Computed values

DFT-PBEsol run on intermetallic Pd₃Ag₄ [Immm], (0 1 0) surface, d_slab = 9.9 Å finished: surface energy per unit area = 1.51 J m-2
DFT-PBEsol run on LaTiSb2 [P4/nmm], neutral Ti vacancy, 32-atom cell, from the pure elements finished: formation energy = 1.54 eV
PET-OMat-S (machine-learned potential) run on Pd₃Ge₄ (palladium germanide) [R-3m], Co_Pd (next to 7 Ge and 1 Pd), 1 out of 12 finished: ΔE_sub = 0.38 eV
r2SCAN+SOC run on intermetallic Ba₂CaPt₇Al₂ [C2/m] finished: N(E) within ~0.4 eV of EF = 0.378 states/eV per atom
DFT (r2SCAN) run on MgRuRhSi (magnesium ruthenium rhodium silicide) [F-43m], (1 1 0) surface, d_slab = 6.3 Å finished: mean nearest-neighbour (NN) spacing = 2.501 Å, slab thickness between the outermost nuclei = 5.042 Å, shortest interatomic contact = 2.460 Å
MS0 run on TaPdCu4 [F-43m], neutral Pd vacancy, 24-atom cell, from the pure elements (remark: doubtful: it includes the strain energy of another functional's geometry) finished: formation energy = 3.44 eV
DFT (r2SCAN) run on VPtSe₃Te [Pm] (remark: doubtful: it includes the strain energy of another functional's geometry) finished: E_form = -0.57 eV/atom
DFT (r2SCAN) run on ZnInNO [Pca2₁], (1 0 0) surface, d_slab = 5.9 Å finished: ionization potential (IP) = 5.19 eV